Calculated properties

Within DFT-PBEsol, the (100) face of Sr2Ti2As2OF2 in I4/mmm, no. 139 (4.0 Å thin film) is found to have an electronic density of states near the Fermi level (within about 0.2 eV) of 0.490 states/eV per atom.